First-principles data

According to optB88-vdW//rev-vdW-DF2, the surface reaction CHC_ads → CH_ads + C_ads over Ru(0001) (remark: not checked against measurements) has a reaction energy (each species adsorbed separately) of -0.32 eV.